DFT results

We ran HSE06 (partly with r2SCAN force constants) + T-matrix on W on the Ga site in monoclinic Ga2O3 (octahedral Ga site, charge +2, 1 unpaired electron) (remark: not checked against measurements; the defect's scattering is probably a little low; a charged defect's resonance can depend on the cell's size; leaves out scattering by the defect's spin or reorientation) and found that its f_res,min from the phonon scattering phase shifts, sharp or broad resonance is 2.5 THz.
We ran HSE06 (partly with r2SCAN force constants) + T-matrix on Y on the Si site in 3C-CSi in No. 216 (charge +1, 2 unpaired electrons) (remark: not checked against measurements; the defect's scattering is probably a little low; a charged defect's resonance can depend on the cell's size; leaves out scattering by the defect's spin or reorientation; from a small supercell, whose images affect the defect strongly) and found that its f_res,min from the phonon scattering phase shifts, sharp or broad resonance is 2.8 THz.